| crystal | system | theory | remark | E_seg relative to a substitutional site in bulk NiSi (negative if bound) [eV] |
|---|---|---|---|---|
| Mg substituting for Si at the (110) twin boundary in MnP-type NiSi | substituting for Si 1.9 Å from the boundary plane, one solute atom per 0.68 nm² | r2SCAN | not checked against measurements | -0.05 |